r²SCAN gives Ga_Ge in tetragonal barium silver germanide BaAg₂Ge₂ [No. 139] (doped with 25% gallium) a density of states N(E) averaged over approximately E_F ± 0.4 eV of 0.367 states/eV per atom.

HSE12s predicts that Ag_Sn⁰ in orthorhombic Ag₅In₂Sn intermetallic [No. 47] (simulation box of 32 atoms) (remark: doubtful: the k-mesh, or the interpolation on it, may be too coarse) has a density of states N(E) averaged over approximately E_F ± 0.4 eV of 0.269 states/eV per atom.

OFR2 gives Sn_Si in orthorhombic strontium aluminum silicide Sr₃Al₂Si₂ [No. 71] (doped with 5.56% tin) a density of states N(E) averaged over approximately E_F ± 0.4 eV of 0.322 states/eV per atom.

SOGGA predicts that As_Au in cubic AuIn₂ intermetallic [No. 225] (1 of 8 replaced) has a density of states N(E) averaged over approximately E_F ± 0.4 eV of 0.337 states/eV per atom.